Crystal, Case, Functional, Remark, Cl-H distance in the transition state (breaking bond) [Å], Magnitude of the transition state's imaginary frequency (rigid slab) [cm-1], Net Bader charge on the adsorbate in the transition state [e], Zero-point correction to the forward barrier [eV]
reaction HCl* → Cl* + H* on Al/Sc-terminated Al3Sc(111) precovered with 8.6 Cl per nm², 1.16 nm² cell, rev-vdW-DF2, -, 1.48, 186, -0.39, -0.08
elementary step *HCl → *Cl + *H on the Si-terminated (10-12) surface of TaSi2, -, rev-vdW-DF2, -, 1.39, 51, -0.18, -0.03
reaction HCl* → Cl* + H* on Si-terminated tetragonal MoSi2(112) precovered with 8.1 Cl per nm², 1.24 nm² cell, rev-vdW-DF2, "the layer has a lower arrangement that the search missed; the surface itself rearranges; counts from the reactant's rearranged layer; the top may be too high, as its layer is in a higher form than the reactant's; may include a further rebuilding of the surface", 1.58, 857, -0.33, -0.09
the reaction HCl* → Cl* + H* on Si-terminated NiSi2(111), -, rev-vdW-DF2, -, 1.53, 763, -0.27, -0.09
"Cl–H bond cleavage in adsorbed HCl, leaving Cl* and H*, on NiAl(110) with mixed Al/Ni termination", -, rev-vdW-DF2, -, 1.49, 413, -0.33, -0.09